First-principles data

formula & system & theory & remark & result \\
\hline
amorphous In-Ga-Zn oxide (In:Ga:Zn = 1:3:6) & Zn atom (bonded to 5 O at 1.99 to 2.25 Å), defect-free, quenched sample 2 & DFT-r2SCAN & such values missed their lab check; a learned potential made the glass & C_Q (e²qQ/h) of ⁶⁷Zn 13.6 MHz; quadrupole asymmetry parameter η 0.20 \\
a-InZnO (In:Zn = 1:1) & Zn atom (bonded to 4 O at 1.91 to 2.06 Å), quenched, defect-free, sample ID 3 & HSE06 on r2SCAN geometries & such values missed their lab check; a learned potential made the glass & C_Q (e²qQ/h) of ⁶⁷Zn -18.3 MHz \\